Computed values

CsCl-type OsZr was studied in r²SCAN, where its total magnetic moment per atom equals 0.0 μB/atom.